First-principles data

HSE06 hybrid DFT predicts that Rb2SiTe3 in C2/m has a calculated electronic band gap of 1.6 eV. HSE06 hybrid DFT predicts that Ti2VO6 in P42/mnm has a calculated electronic band gap of 2.8 eV. HSE06 hybrid DFT predicts that C9H12Cl2N4 in P-1 has a calculated electronic band gap of 4.7 eV. r2SCAN meta-GGA predicts that Au8AlGe2 in Immm has a calculated electronic band gap of 0.0 eV.